Calculations on substitutional vanadium on the C site in β-silicon carbide (charge state +1, 2 unpaired electrons, off-site V resembling a vacancy-interstitial pair) with hybrid DFT (HSE06) yield a length of each of the 2 shortest V–C contacts, counting neighbors of V and of its unrelaxed position of 2.13 Å, a V–C stretching force constant for the 2 nearest C atoms among the neighbors of V and of its initial site of 6.1 eV/Å², a distance r(V–C) to the 3rd nearest of the C atoms adjacent to V or to its site before relaxation of 2.17 Å, a radial force constant for the 3rd shortest V–C contact (counting C atoms neighbouring V or its unrelaxed site) of 6.0 eV/Å², a distance r(V–Si) to the nearest Si (counting atoms neighbouring V or its initial position) of 2.21 Å and a V–Si stretching force constant for the nearest Si among the neighbors of V and of its initial site of 14.6 eV/Å².